Simulation summary

CCl2DyGd [P3m1, No. 156] by r2SCAN+rVV10 -> ΔE_f -1.8 eV atom⁻¹
Sr2ZnFeO6 [Fm-3m] by HSE -> calculated bandgap E_g for a single spin orientation 1.23 eV
CsF6InMn [Imma, No. 74] by r2SCAN+U -> formation energy relative to the convex hull 0.0 meV per atom, density 4.19 g/cm3
AuInLa4 [P2_1/m, No. 11] by r²SCAN -> partial DOS of La 5d states at E_F per eV and La atom 1.07, partial DOS of La 4f states at E_F per eV and La atom 0.11, partial DOS of Au 5d states at E_F per eV and Au atom 0.094, partial DOS of In 5s states at E_F per eV and In atom 0.029, partial DOS of In 5p states at E_F per eV and In atom 0.47
YZrPt2 [P21/m] by r²SCAN -> mean ε2 over 800–2500 nm (interband only, no Drude term) 41
K3AcSb2O6 [P-3m1] by r²SCAN -> mean Bader basin volume V_Bader of K 20.7 Å^3, mean Bader basin volume V_Bader of Ac 21.5 Å^3, mean Bader basin volume V_Bader of Sb 27.5 Å^3, mean Bader basin volume V_Bader of O 18.5 Å^3
TbCu2In [Fm-3m] by r²SCAN -> partial DOS of Tb 5d states at E_F per eV and Tb atom 0.63, partial DOS of Cu 3d states at E_F per eV and Cu atom 0.086, partial DOS of In 5s states at E_F per eV and In atom 0.014, partial DOS of In 5p states at E_F per eV and In atom 0.33
Al2Au4ScTi [P4/mmm, No. 123] by r²SCAN -> mean Bader basin volume V_Bader of Sc 10.2 Å^3, mean Bader basin volume V_Bader of Ti 10.0 Å^3, mean Bader basin volume V_Bader of Au 24.4 Å^3, mean Bader basin volume V_Bader of Al 9.0 Å^3
AsCa4NSe [I4mm, No. 107] by r²SCAN -> mean Bader basin volume V_Bader of Ca 14.2 Å^3, mean Bader basin volume V_Bader of As 45.5 Å^3, mean Bader basin volume V_Bader of N 18.2 Å^3, mean Bader basin volume V_Bader of Se 42.1 Å^3
Br5P [Pbcm, No. 57] by r2SCAN+rVV10 -> EFG V_zz (P) -0.34 ×10²¹ V/m², electric field gradient asymmetry η at the phosphorus nucleus 0.75
Y7FeBr12 [P-1] by HSE -> calculated minimum direct band gap 0.50 eV
AgGaTe3Zn [Cm, No. 8] by r2SCAN+rVV10 shifted to the HSE06 gap -> n (E ∥ b, λ = 589 nm) 3.01, refractive index n at 54° from [100] (λ = 589 nm) 3.44, RI at 589 nm (29° from the c axis) 3.52
Chevrel-phase Mo6S8Sr by r²SCAN -> mean Bader basin volume V_Bader of Sr 19.0 Å^3, mean Bader basin volume V_Bader of Mo 13.3 Å^3, mean Bader basin volume V_Bader of S 24.0 Å^3
Ba2Cl6Fe [P2_1/c, No. 14] by HSE -> calculated energy gap 4.0 eV
Mn3O16Sn3Te2 [Cm, No. 8] by r2SCAN+U -> total m_s (with SOC) 5.00 μB per formula unit
Cl3EuO12 [P6_3/m, No. 176] by r²SCAN -> number of electrons in occupied 2p states per O atom 4.6, barycentre of the filled part of the O 2p band referenced to the valence band edge E_v -2.81 eV